Calculated properties

Ba2HgSbBi (space group Cmc2_1, no. 36), under biaxial strain of +0.75% in the (001) plane by SevenNet-l3i5 (machine-learned potential) → strain energy per atom 0.521 meV atom⁻¹, mean biaxial stress (tension positive) 0.272 GPa
MnMg3O4 (space group Pmmm, no. 47), (010)-plane biaxial strain: +1.6%, cell clamped out of plane by PET-OMat-S (machine-learned potential) → strain energy per atom 5.223 meV atom⁻¹, mean biaxial stress (tension positive) 4.904 GPa